DFT results

compound & case & theory & remark & result \\
\hline
acid dissociation [CoF$_2$(H$_2$O)$_4$] ⇌ [CoF$_2$(OH)(H$_2$O)$_3$]⁻ + H⁺ in water & - & ωB97M-V/SMD//B3LYP-D4 with 12 explicit outer waters & this method missed its lab check; the method's mean absolute error on like measurements is 1.6 log units & pKa at 25 °C 10.0; standard Gibbs energy of reaction at 25 °C 57.3 kJ/mol \\
acid dissociation [Ge(C$_6$H$_4$O$_2$)(OH)$_2$(H$_2$O)] ⇌ [Ge(C$_6$H$_4$O$_2$)(OH)$_3$]⁻ + H⁺ in water & ligand, in any protonation state: catecholate & ωB97M-V/SMD//B3LYP-D4 with no outer waters and a literature proton hydration energy & this method missed its lab check; the method's mean absolute error on like measurements is 4.1 log units & pKa at 25 °C -0.2; standard Gibbs energy of reaction at 25 °C -1.1 kJ/mol \\
ionization equilibrium [WO$_2$(C$_2$H$_4$NO$_2$)(OH)$_2$]⁻ ⇌ H⁺ + [WO$_3$(C$_2$H$_4$NO$_2$)(OH)]²⁻ in water & ligand, in any protonation state: glycinate & PBE0-D3(BJ)/SMD//B3LYP-D4 with 12 explicit outer waters & the same calculation in ωB97M-V/SMD missed its lab check; the method's mean absolute error on like measurements is 2.2 log units & pKa at 25 °C 7.1 \\
the aqueous equilibrium [AsO2(HO2)2]⁻ + H2O ⇌ [AsO2(HO2)2(OH)]²⁻ + H⁺ & ligand, in any protonation state: peroxide & ωB97M-V/SMD//B3LYP-D4 with 12 explicit outer waters plus a DLPNO-CCSD(T) correction found without them & the same calculation in ωB97M-V/SMD missed its lab check; the method's mean absolute error on like measurements is 1.9 log units; a structure keeps a stray imaginary mode & pKa at 25 °C 13.2 \\
the aqueous equilibrium [MoO(OH)2(H2O)3]⁺ ⇌ [MoO(OH)3(H2O)] + H2O + H⁺ & - & r2SCAN-D4/SMD//B3LYP-D4 with no outer waters and a literature proton hydration energy & the same calculation in ωB97M-V/SMD missed its lab check; the method's mean absolute error on like measurements is 4.0 log units & pKa at 25 °C -2.3 \\
aqueous dissociation ([In(C$_2$HO$_4$)(H$_2$O)$_6$]^2+ = [In(C$_2$O$_4$)(H$_2$O)$_4$]^+ + 2 H$_2$O + H^+) & ligand, in any protonation state: oxalate & PBE0-D3(BJ)/SMD//B3LYP-D4 with no outer waters and a literature proton hydration energy & the same calculation in ωB97M-V/SMD missed its lab check; the method's mean absolute error on like measurements is 4.1 log units & pKa at 25 °C -8.4 \\
reaction [Mn(C$_3$H$_4$N$_2$)(H$_2$O)$_5$]²⁺ ⇌ [Mn(C$_3$H$_4$N$_2$)(OH)(H$_2$O)$_4$]⁺ + H⁺ in aqueous solution & ligand, in any protonation state: pyrazole & LC-ωPBE-D3(BJ)/SMD//B3LYP-D4 with no outer waters and a literature proton hydration energy & the same calculation in ωB97M-V/SMD missed its lab check; the method's mean absolute error on like measurements is 4.1 log units & pKa at 25 °C 11.9 \\
reaction [Zn(H$_2$O)$_6$]²⁺ ⇌ [Zn(OH)(H$_2$O)$_5$]⁺ + H⁺ in aqueous solution & - & r2SCAN-D4/SMD//B3LYP-D4 with 12 explicit outer waters & the same calculation in ωB97M-V/SMD missed its lab check; the method's mean absolute error on like measurements is 2.6 log units & pKa at 25 °C 4.9 \\
acid dissociation equilibrium C$_4$H$_4$O$_4$ ⇌ H⁺ + C$_4$H$_3$O$_4$⁻ in aqueous solution & ligand, in any protonation state: maleate & ωB97M-V/SMD//B3LYP-D4 with 12 explicit outer waters & the method's mean absolute error on like measurements is 1.1 log units & pKa at 25 °C 1.9; standard Gibbs energy of reaction at 25 °C 10.7 kJ/mol \\